First-principles data

the reaction CH3NCCH* → CH3N* + CHC* on Sc/Si-terminated ScSi(010) (axes c < a < b) by rev-vdW-DF2 → C–N distance in the transition state, breaking bond 2.18 angstrom, transition-state imaginary-mode wavenumber with immobile slab atoms, sign dropped 217 cm^-1, total net Bader charge of the adsorbed species in the TS geometry -2.63 e, zero-point energy correction to the forward activation energy -0.11 eV
α-cristobalite SiO$_{2}$(101) slab bearing 4.9 single silanols (≡Si-OH) per square nanometer of surface, band of the bend of OH bonded to Hf and Si (the higher in wavenumber of 2 such; one mode per cell) at the reacting site after the step Hf-O-H* + InMe3 → Hf-O-InMe2* + CH4 (earlier: HfCl4 binds at O-H and loses Cl as HCl, then H2O replaces the grafted group's Cl with OH, releasing HCl (three times)), simulation cell of 1.6 nm² by r2SCAN+rVV10 (remark: not checked against measurements; the product may have lower forms) → integrated IR absorption intensity per cell, polarised along the surface normal 40 km/mol